Simulation summary

At the DFT-HSE06 level, Sr2ZnF6 (011) (space group No. 64) (terminated by half a layer of Sr over 3 F, half a layer of Sr, ZnF4 (out of Zn2F6) and 2 Sr, from the bulk band edges) shows an electron affinity χ of -0.6 eV.

According to DFT-HSE06, Ba3SrIrO6 (10-11) (space group No. 167) (terminated by Ba over O, from the bulk band edges) has an electron affinity χ of 2.3 eV.

At the DFT-r2SCAN level, spinel Yb2MgS4 (110) (terminated by YbS1.5 (out of YbS2) over YbMgS2, from the bulk band edges) shows an electron affinity χ of 5.4 eV.

At the DFT-r2SCAN level, SrAgSF (001) (space group No. 129) (terminated by half a layer of Ag over S, from the bulk band edges) shows an electron affinity χ of 3.6 eV.

At the DFT-HSE06 level, Cs2H2SiP4O14 (100) (space group No. 2) (terminated by HO2 over O, CsO3, Cs, 2 P, P, P and 4 O, from the bulk band edges) shows an electron affinity χ of 1.1 eV.

At the DFT-r2SCAN level, Ba3IrO6 (001) (space group No. 12) (terminated by half a layer of Ba over O, from the bulk band edges) shows an electron affinity χ of 1.6 eV.

At the DFT-HSE06 level, Cs2TeO4 (101) (space group No. 62) (terminated by 2 O over Cs, from the bulk band edges) shows an electron affinity χ of 2.3 eV.

At the DFT-HSE06 level, tetragonal CsPb2Cl5 (001) (terminated by half a layer of Cs over 2 Cl, from the bulk band edges) shows an electron affinity χ of 1.1 eV.

At the r²SCAN+rVV10 level, the (0001) surface of W3MoSe8 (space group P-6m2) (ending in Se over W, Se, Se and Mo, from the bulk band edges) shows an electron affinity χ of 4.0 eV.

At the DFT-HSE06 level, the (10-11) surface of BaSrSeS (space group R3m) (ending in half a plane of Ba over S, from the bulk band edges) shows an electron affinity χ of 1.0 eV.

According to DFT-r2SCAN, the (10-10) surface of SrCu2GeS4 (space group P3221) (ending in half a plane of S over S and Cu, from the bulk band edges) has an electron affinity χ of 3.5 eV.

According to DFT-r2SCAN, Ca3CuIrO6 (110) (space group No. 15) (terminated by CaO over O, from the bulk band edges) has an electron affinity χ of 3.4 eV.

According to DFT-r2SCAN, BeCdSn2P4 (001) (space group No. 82) (terminated by half a layer of P over BeSn, from the bulk band edges) has an electron affinity χ of 4.3 eV.

According to DFT-HSE06, Mn(SeO3)2 (001) (space group No. 14) (terminated by O over Se, from the bulk band edges) has an electron affinity χ of 6.0 eV.

According to DFT-r2SCAN, RbSO2F (001) (space group No. 11) (terminated by F over S, from the bulk band edges) has an electron affinity χ of 1.9 eV.

According to DFT-HSE06, ordered GeSe0.25S0.75 (103) (space group No. 6) (terminated by Ge over half a layer of S, GeSe (out of GeSeS) and Ge, from the bulk band edges) has an electron affinity χ of 3.8 eV.